Calculated properties

[HSE06 hybrid DFT] tetragonal BeNaAgSiSe₄ [I4̄] (remark: doubtful: it includes the strain energy of another functional's geometry): mixing energy relative to BeAg₂SiSe₄ and BeNa₂SiSe₄ in the I4̄ structure = 19.29 meV per atom